Calculated properties

Crystal	Case	Theory	Remark	Solute binding energy relative to a substitutional site in bulk Cu, negative if bound [eV]
Ti at the Σ27 (115)[1-10] symmetric tilt grain boundary in fcc Cu	substituting on the most compressed Cu site, one solute atom per 1.00 nm²	DFT-r2SCAN	this method missed its lab check	0.29